We ran r²SCAN+rVV10 on C4H6FN3Zn [I-42d] and found that its electron DOS effective mass is 2.8 m_0, its effective density of states for electrons at T = 300 K is 1.2e+20 cm^-3, its ΔE to next CB is 0.09 eV, its mh* is 5.0 m_0, its hole density-of-states effective mass is 13 m_0 and its valence band effective density of states Nv at 300 K is 1.2e+21 cm^-3.

We ran r²SCAN on CoFeHf2 [#225] and found that its average partial charge on hafnium by Bader partitioning is 1.33 e, its average partial charge on iron by Bader partitioning is -1.34 e and its average partial charge on cobalt by Bader partitioning is -1.31 e.

When Rh6Mn5Mg [#71] is calculated with r²SCAN, the average partial charge on magnesium by Bader partitioning is 1.60 e, the average partial charge on manganese by Bader partitioning is 0.80 e and the average partial charge on rhodium by Bader partitioning is -0.93 e.

When Sn2Rh2SrBa [#99] is calculated with r²SCAN, the density of states at the Fermi energy is 0.92 per eV per atom.